Simulation summary

BaAgAlGe₂ (I4̄m2, #119) by DFT-PBEsol → density of states within about 0.4 eV of the Fermi energy 0.355 states/eV per atom
CdZnSi₂As₄ (I4̄, #82), point defect Ag(Cd), 1 of 5 replaced by DFT (r2SCAN) → lattice constant a 5.753 angstrom, unit-cell edge length c 10.92 angstrom, doped-site bond distance d_avg, averaged over the 4 nearest neighbours 2.541 angstrom, volumetric strain based on volume per atom -0.481 %
Ni2Cu (C2/c), (001) surface, 8.1 Å film by hybrid DFT (HSE06) (remark: doubtful: the cells may be in different spin or electronic states, so their differences needn't come from the stated change) → magnetization M 0.58 μB per atom
(100) NbPt₆Ni₂ surface (C2/m, #12), 16.5 Å thin film by hybrid DFT (HSE06) → density of states within about 0.2 eV of the Fermi energy 0.579 states/eV per atom
Fe₇Ir (I4/mmm, #139), point defect V(Ir)⁰, calculated in a cell of 32 atoms by DFT (r2SCAN) → average outward displacement of the defect's nearest neighbors -0.137 angstrom, greatest distance moved by any host atom 0.137 angstrom
Ti3SiN2 (P63/mmc), Sn substituting for Si, 1 in 8 by DFT-PBEsol → ΔE_sub 0.92 eV
Pt₅SnP (P4/mmm, #123), point defect V(Sn)⁰, vs. pure elements, 28 atoms/cell by r²SCAN+SOC (remark: doubtful: it includes the strain energy of another functional's geometry) → defect formation enthalpy ΔHf 1.07 eV
L12 Pt₃In (Pm3̄m, #221) by r²SCAN+D3(BJ)+SOC → density of states within about 0.4 eV of the Fermi energy 0.653 states/eV per atom
Au₃CuIn (P2₁/c, #14) by DFT (r2SCAN) → cell volume per atom 17.2 A^3/atom
(100) BaMg₂AuSi surface (I4mm, #107), 6.8 Å thin film by HSEsol (remark: doubtful) → density of states within about 0.2 eV of the Fermi energy 0.451 states/eV per atom
(100) U₂Pd₂In surface (P4/mbm, #127), 7.5 Å thin film by DFT-PBEsol → ⟨dNN⟩ 2.634 angstrom, slab thickness d between the centres of the outermost atoms 6.173 angstrom, minimum atomic pair distance r_min 2.396 angstrom
Hf₄Zr₃N₇ (C2/m, #12), point defect Oᵢ⁰, vs. pure elements, 42 atoms/cell by DFT-PBEsol → defect formation enthalpy ΔHf -0.53 eV
Cr3Si-type Nb₃Rh, point defect Mg(Nb), 1 of 24 replaced by DFT (r2SCAN) → lattice constant a 5.145 angstrom, doped-site bond distance d_avg, averaged over the 14 nearest neighbours 2.991 angstrom, volumetric strain based on volume per atom -0.203 %
SnGe3S2Se2 (R3m), (11-20) surface, 9.8 Å film by DFT (r2SCAN) → ionisation energy 4.65 eV
(010) Sr₅Si₄ surface (C2/m, #12), 7.2 Å thin film by HISS (remark: doubtful: it includes the strain energy of another functional's geometry) → surface formation energy 0.91 J/m2
InGa₂Al₃Sb₂P₄ (P1, #1) by DFT (LDA) (remark: doubtful: it includes the strain energy of another functional's geometry) → mixing energy relative to InGa₂Al₃Sb₆ and InGa₂Al₃P₆ in the R3 structure 32.74 meV atom⁻¹